| compound | symmetry | case | method | remark | result | measured |
|---|---|---|---|---|---|---|
| Ti6Fe2Co3Ir | I4mm | - | PET-OMat-S (machine-learned potential) | - | shear modulus (Hill average) 66.72 GPa; Young's modulus (Hill average) 176.8 GPa; highest zone-centre vibration of the computed cell 295.1 cm⁻¹; energy of mixing from Ti3FeIr2 and Ti3FeCo2 in the P4/mmm structure -8.026 meV/atom; Poisson's ratio (Hill average) 0.325; longitudinal speed of sound in a polycrystal 5.718 km/s | - |
| Au3AgSn3 | R-3 | - | r2SCAN | - | formation energy -0.1 eV/atom | - |
| Ti2V8GeSi5 | P1 | - | BEEF-vdW | - | density of states within about 0.4 eV of the Fermi level 0.824 states/eV per atom | - |
| AuGa | P63/mmc | (11-20) surface, 7.7 Å slab | r2SCAN | - | surface energy 0.9 J/m2 | - |
| Nb2Te | P4/nmm | I substituting for Te, 1 in 8 | HSE06+D3(BJ) | - | density of states within about 0.4 eV of the Fermi level 0.527 states/eV per atom | - |
| RbClF | I4/mmm | - | SOGGA | - | computed widest gap near the Fermi level 2.992 eV; computed gap between filled and empty levels 2.992 eV | - |
| Ag2SiSe3 | P21/c | (010) surface, 6.9 Å slab | r2SCAN+rVV10 | - | computed smallest direct gap 1.781 eV | - |
| MnCo3Ga2 | Cmmm | (010) surface, 11.9 Å slab | PBEsol | - | surface energy 1.7 J/m2 | - |
| Mg2Y3Ag | P4/mmm | - | PBEsol | - | elastic constant C33 61.52 GPa; elastic constant C44 34.63 GPa; Poisson's ratio (Hill average) 0.293; longitudinal speed of sound in a polycrystal 4.246 km/s; transverse speed of sound in a polycrystal 2.298 km/s; elastic Debye temperature 260.4 K | - |
| tin(IV) oxide | Pnma | (001) surface, 11.3 Å slab | PBEsol+D3 | - | computed smallest direct gap 1.801 eV | bulk SnO2 (P42/mnm): band gap 3.62 eV (300 K) |
| hexagonal yttrium disilicide | - | palladium at the silicon position (Pd(Si)), substituted fraction x = 1/16 | PBEsol | - | substitution energy -2.7 eV | - |
| Ca2Rh3Pt | R-3m | Mg substituting for Ca, 1 in 8 | rev-vdW-DF2 | - | density of states within about 0.4 eV of the Fermi level 0.842 states/eV per atom | - |
| Au2Cu2SnSb | I4mm | - | PBEsol | - | volume 18 Å³/atom | - |
| YCu4Al2 | I4/mmm | - | HSE06 | - | density of states within about 0.2 eV of the Fermi level 0.312 states/eV per atom | - |
| 4H-stannic sulfide | - | copper at the tin position (Cu(Sn)), substituted fraction x = 1/8 | r2SCAN+D3(BJ) | - | substitution energy 2.9 eV | - |
| Nb2CrCo | P4/mmm | - | PBEsol | - | volume 14 Å³/atom | - |
| NaBiZr2O6 | R3 | sulfur at the oxygen position (S(O)) (4-fold site), substituted fraction x = 1/18 | DD-RSH-CAM | - | computed widest gap near the Fermi level 5.095 eV; computed gap between filled and empty levels 5.095 eV | - |
| ScNbSi | P4/nmm | neutral scandium vacancy (V(Sc)), 24-atom cell, μi = μi(pure element) | PET-MAD-S 1.6 (machine-learned potential) | - | formation energy 3.4 eV | - |
| Na2MgSnSe4 | I-4 | (100) surface, 6.9 Å slab | HISS | - | computed band gap 3.1 eV | - |
| ZrTi6Sb6 | P6/mmm | hafnium at the titanium position (Hf(Ti)), substituted fraction x = 1/12 | r2SCAN+SOC | doubtful: it includes the strain energy of another functional's geometry | substitution energy 0.4 eV | - |
| Sn3CuO4 | - | P substituting for O (next to 4 Sn) in a sheet, 1 in 16 | r2SCAN | - | lattice constant a 3.894 Å; lattice constant b 7.481 Å; height between the outermost atoms 2.601 Å; mean distance from the doped site to its 4 nearest neighbours 2.578 Å; change in area per atom 2.376 % | - |
| CdSiSb2 | - | (110)-oriented film, ≈9-Å-thick layer with the outermost Sb substituted by Bi, indices in the ordered crystal's lattice basis | PBEsol | - | ionization energy 4.4 eV | - |
| LaRhSi2 | Cmcm | - | PBEsol | - | formation energy -1.0 eV/atom | - |
| CuAlSTe | Cc | - | vdW-DF-cx | - | computed band gap 1.4 eV | - |